Compound & Space group & Method & Result \\
\hline
Sc$_{2}$AlSi$_{2}$ & C2/m & r²SCAN & mean Bader basin volume (Sc) 11.9 Å³; mean Bader basin volume (Al) 10.8 Å³; mean Bader basin volume (Si) 26.6 Å³ \\
Y$_{3}$CoAg & P-1 & r²SCAN & mean Bader basin volume (Y) 20.2 Å³; mean Bader basin volume (Co) 28.7 Å³; mean Bader basin volume (Ag) 34.9 Å³ \\
TaTe4I & P-1 & r²SCAN+rVV10 & mean Bader basin volume (Ta) 14.7 Å³; mean Bader basin volume (Te) 34.9 Å³; mean Bader basin volume (I) 41.7 Å³ \\
Bi$_{2}$MnIrO$_{8}$ & Cmmm & r²SCAN+U & mean Bader basin volume (Bi) 14.5 Å³; mean Bader basin volume (Mn) 8.9 Å³; mean Bader basin volume (Ir) 12.0 Å³; mean Bader basin volume (O) 12.8 Å³ \\
Cs$_{3}$Ac$_{2}$ScS$_{6}$ & C2/m & r²SCAN+rVV10 & mean Bader basin volume (Cs) 37.3 Å³; mean Bader basin volume (Sc) 10.9 Å³; mean Bader basin volume (Ac) 25.1 Å³; mean Bader basin volume (S) 34.1 Å³ \\
ordered Li$_{2}$Se$_{0.8}$S$_{0.2}$ & R-3m & r²SCAN & mean Bader basin volume (Li) 3.7 Å³; mean Bader basin volume (Se) 45.4 Å³; mean Bader basin volume (S) 41.9 Å³ \\
La$_{2}$MgIn & Fm-3m & r²SCAN & mean Bader basin volume (La) 28.8 Å³; mean Bader basin volume (Mg) 25.4 Å³; mean Bader basin volume (In) 41.4 Å³ \\
Sc$_{2}$GaGe & Amm2 & r²SCAN & mean Bader basin volume (Sc) 12.4 Å³; mean Bader basin volume (Ga) 25.4 Å³; mean Bader basin volume (Ge) 27.6 Å³ \\
Zr2ZnAs & P21/m & r²SCAN & mean Bader basin volume (Zr) 16.0 Å³; mean Bader basin volume (Zn) 19.1 Å³; mean Bader basin volume (As) 23.1 Å³ \\
BaMg$_{2}$Au$_{2}$Sn$_{2}$ & R-3m & r²SCAN & mean Bader basin volume (Ba) 30.0 Å³; mean Bader basin volume (Mg) 6.7 Å³; mean Bader basin volume (Au) 32.2 Å³; mean Bader basin volume (Sn) 33.9 Å³ \\
ScCu$_{4}$P$_{2}$ & R-3m & r²SCAN & mean Bader basin volume (Sc) 10.8 Å³; mean Bader basin volume (Cu) 11.4 Å³; mean Bader basin volume (P) 18.6 Å³ \\
Ti$_{2}$TaPd & P4/mmm & r²SCAN & mean Bader basin volume (Ti) 11.1 Å³; mean Bader basin volume (Ta) 21.9 Å³; mean Bader basin volume (Pd) 21.5 Å³ \\
Ca2AsBr & C2/c & r²SCAN+rVV10 & mean Bader basin volume (Ca) 14.6 Å³; mean Bader basin volume (As) 42.4 Å³; mean Bader basin volume (Br) 38.0 Å³ \\
TaTc & Pm-3m & r²SCAN & mean Bader basin volume (Ta) 13.8 Å³; mean Bader basin volume (Tc) 18.1 Å³ \\
KNaO & P4/nmm & r²SCAN & mean Bader basin volume (K) 19.6 Å³; mean Bader basin volume (Na) 8.2 Å³; mean Bader basin volume (O) 20.8 Å³ \\
Fe$_{2}$RhSi & P4mm & r²SCAN & mean Bader basin volume (Fe) 10.8 Å³; mean Bader basin volume (Rh) 15.8 Å³; mean Bader basin volume (Si) 10.5 Å³ \\